DFT results

WC run on In2AlAs3 [No. 20] finished: conduction-band effective mass = 0.03 mₑ
PBEsol run on orthorhombic cesium lead chloride [No. 62] finished: conduction-band effective mass = 0.82 mₑ
HSE06 run on CsRbK2Sr4Bi4 [No. 107] finished: conduction-band effective mass = 0.17 mₑ
r2SCAN-L run on CdAl4As4Se [R3m] (remark: doubtful) finished: conduction-band effective mass = 0.13 mₑ
mBJ run on CuNbO3 [No. 148] (remark: doubtful) finished: conduction-band effective mass = 3.04 mₑ
r²SCAN run on Ti2Ru3BiSb [No. 8] (remark: doubtful) finished: conduction-band effective mass = 0.69 mₑ
r²SCAN run on Cs2K3CuBi2 [No. 160] finished: conduction-band effective mass = 0.17 mₑ
HSE06+D3(BJ) run on ordered GaSe0.5S0.5 [No. 6], 2D sheet, number of layers: 1 (remark: doubtful) finished: conduction-band effective mass = 0.44 mₑ
HSE06+D3(BJ) run on CuAsO2 [No. 2], 2D sheet, number of layers: 1 finished: conduction-band effective mass = 1.42 mₑ
HISS run on Mg2Ga2S2Se3 [No. 164], 2D sheet, 2 monolayers finished: conduction-band effective mass = 0.15 mₑ
HSEsol run on LaHS2 [P21/m] finished: conduction-band effective mass = 1.53 mₑ
HISS run on V4O2HF7 [No. 1] finished: conduction-band effective mass = 4.13 mₑ
PBEsol run on Li4CaSb2 [R-3m] finished: conduction-band effective mass = 0.35 mₑ
r2SCAN+D3(BJ) run on Cs2PbBr4 [No. 12] (remark: doubtful) finished: conduction-band effective mass = 0.71 mₑ
HSE06 run on Ca4Zn2N2BiSb [No. 6] finished: conduction-band effective mass = 0.70 mₑ
OFR2 run on AlInGa6Te6Se2 [No. 8] finished: conduction-band effective mass = 0.34 mₑ
TM run on GeSeS [No. 7] finished: conduction-band effective mass = 0.63 mₑ
HSE06 run on tin monoxide [No. 29], 2D sheet, number of layers: 1 finished: conduction-band effective mass = 0.67 mₑ
r²SCAN run on CsLi3Ta2Nb2S12 [No. 12] (remark: doubtful: the gap is so narrow that the bands may be inverted) finished: conduction-band effective mass = 0.11 mₑ
PBEsol run on ordered ZnAs0.25P1.75 [No. 1] finished: conduction-band effective mass = 0.49 mₑ
HLE16 run on TlCdSbBr6 [No. 149] (remark: doubtful) finished: conduction-band effective mass = 1.99 mₑ
rev-vdW-DF2 run on GaSeF [Pnnm] finished: conduction-band effective mass = 0.25 mₑ
OFR2 run on PoGa2Se4 [I4/m] finished: conduction-band effective mass = 0.27 mₑ
HSE12s run on Li2BaSiSSe3 [No. 8] finished: conduction-band effective mass = 0.39 mₑ
HSE06 run on SrUO4 [R-3m] (remark: doubtful) finished: conduction-band effective mass = 3.23 mₑ
HSE06 run on ordered Zn0.25Hg0.75Se [No. 8] finished: conduction-band effective mass = 0.03 mₑ
PBEsol run on Zr3Pd3PtAs4 [Cm] finished: conduction-band effective mass = 0.42 mₑ
LDA run on MgAl2Se2S2 [No. 5] finished: conduction-band effective mass = 0.28 mₑ
HISS run on ordered InP0.75As0.25 [No. 156] finished: conduction-band effective mass = 0.08 mₑ
HSE06+D3(BJ) run on Bi2Sb2S3Se3 [No. 26] finished: conduction-band effective mass = 0.40 mₑ
LDA run on LaAlNb2O8 [No. 3] (remark: doubtful) finished: conduction-band effective mass = 4.01 mₑ
r2SCAN+D3(BJ) run on In7GaSe5S3 [No. 6] finished: conduction-band effective mass = 0.15 mₑ